Computed values

r2SCAN meta-GGA run on ScZr2MgN [P4/mmm] finished: lowest zone-centre optic mode frequency (negative when imaginary) = 186.2 1/cm
r2SCAN meta-GGA run on TiRhCu2Al8 [P422] finished: bulk resistivity at room temperature = 48.5 μΩ-cm
PET-OMAD-S+D3(BJ) (machine-learned potential) run on orthorhombic tridymite (silicon(IV) oxide) [C2221], -1% biaxial strain parallel to (100) finished: strain energy = 0.793 meV per atom, average in-plane stress (σxx + σyy)/2 (tensile > 0) = -0.892 GPa
optB88-vdW run on ScAuS2 [P3m1] finished: volume = 20.8 Å^3/atom
DFT-LDA run on Cd3SnSe2Te2 [Fmm2] finished: DOS within ~0.2 eV of EF = 0.197 states/eV per atom
r2SCAN+D3(BJ) run on Pt3S4O2 [R3] finished: hole effective mass mh* harmonically averaged over directions = 0.988 m₀, maximum phonon frequency at Γ (simulation cell) = 438.7 1/cm
GGA-PBEsol run on K2Pb2S3 [C2/m] finished: computed direct gap Eg,dir = 1.355 eV
PET-OMat-S (machine-learned potential) run on TaAgPtZn [I-4m2] (remark: without LO-TO splitting) finished: ω_max(Γ) = 163 1/cm
PET-OMat-S (machine-learned potential) run on Ta2Nb2Fe [I4/mmm] finished: volume = 16.7 Å^3/atom
r2SCAN meta-GGA run on Ti6CO2 [P-31m] finished: volume = 12.4 Å^3/atom
r2SCAN meta-GGA run on ZrW3Ge2 [I4mm] finished: volume = 17.3 Å^3/atom
GGA-PBEsol run on Ni4GaAl3 [P4/mmm] finished: lowest zone-centre optic mode frequency (negative when imaginary) = 109.4 1/cm, e-ph resistivity at 300 K (I ∥ ab) = 6.718 μΩ-cm, phonon-induced electrical resistivity in the c direction at 300 K = 7.630 μΩ-cm, electron-phonon coupling constant λ = 0.309, conduction-electron mean free path at 300 K = 14.45 nm
PET-MAD-S 1.6 (machine-learned potential) run on BaAu2PbTe4 [I222] finished: G_VRH = 8.97 GPa, Hill-averaged Young's modulus = 24.15 GPa, Poisson's ratio (Voigt–Reuss–Hill average) = 0.346, longitudinal sound velocity vl (polycrystalline) = 2.264 km/s, isotropic aggregate VS = 1.100 km/s, θD^el = 112.5 K
GGA-PBEsol run on LiTaOsGe [F-43m] finished: volume = 14.1 Å^3/atom
r2SCAN meta-GGA run on Ag2MnSnSe4 [I-42m] finished: E_f = -0.45 eV atom⁻¹
r2SCAN meta-GGA run on SrCaZrPbO6 [R3], +1.6% axial strain along [1-100] at fixed cross-section finished: lowest zone-centre optic mode frequency (negative when imaginary) = 100.3 1/cm, one-third of the trace of the high-frequency dielectric tensor = 4.599, zero-frequency electronic refractive index (directional average) = 2.145